DFT results

Si dangling-bond trap with three C back-bonds near the nitridated SiO2/4H-SiC interface on the polar faces, 0.7 Å into the 4H-SiC from interface 1, the Si face, (0001), of 4H-SiC against nitrided SiO2, total charge 0, reaction: Si-H → bare Si + H in a nearby bond / r²SCAN + harmonic transition-state theory (remark: one path at one site in one model; the bonds that change differ from those named; only H's modes are counted, with one too many at the saddle; no tunnelling; the same calculation in HSE06 missed its lab check) / hydrogen-to-deuterium isotope effect on the forward reaction rate at 125 °C: 0.7 / hydrogen-to-deuterium isotope effect on the forward reaction rate at 400 °C: 0.8 / reverse H/D kinetic isotope effect at 125 °C: 1.0 / reverse H/D kinetic isotope effect at 400 °C: 1.0